Y2GeI2 (#156); r2SCAN+rVV10; enthalpy of formation -1.38 eV atom⁻¹
InIrLa (#189); r2SCAN; volumetric mass density 10.61 g/cm^3; E_hull (compound itself excluded from the hull) -17 meV per atom; atomisation energy per atom 5.25 eV atom⁻¹; total density of states (TDOS) at EF 0.83 per eV per atom